DFT results

| Formula | Symmetry | Case | Functional | Remark | Surface energy [J/m2] |
|---|---|---|---|---|---|
| monoclinic InAsTe₃ (110) surface | Cm | - | r²SCAN | perhaps lowered by a distortion | 0.1 |
| rhombohedral BaIr₂O₆ (112̄0) surface | R3 | - | r²SCAN | - | 0.9 |
| rhombohedral SrCu₂Ga (0001) surface | R3̄m | - | r²SCAN | - | 0.9 |
| cubic MnCo₃ (331) surface | Fm3̄m | - | r²SCAN | - | 2.4 |
| cubic ordered Ta₀.₅Nb₀.₅Tc (111) surface | Fm3̄m | - | r²SCAN | - | 3.3 |
| Ba3Y(BO3)3 | R-3 | (10-11) surface | r²SCAN | perhaps lowered by a distortion | 1.1 |
| triclinic Mg₃AuAl₄(HPO₄)₄(PO₄)₄·8H₂O (101) surface | P1 | - | r²SCAN | may be polar | 0.7 |
| hexagonal TaRu₅ (112̄1) surface | P6̄2m | - | r²SCAN | - | 2.9 |
| hexagonal MgNi₂Sb (213̄0) surface | P6₃/mmc | spin polarization neglected | r²SCAN | - | 1.3 |
| monoclinic Ni₁₃Ga₉ (110) surface | C2/m | spin polarization neglected | r²SCAN | - | 2.0 |
| hexagonal LiSnN (101̄0) surface | P6₃mc | - | r2SCAN+rVV10 | - | 0.8 |
| tetragonal HfAu₂ (110) surface | I4/mmm | - | PBEsol | - | 1.3 |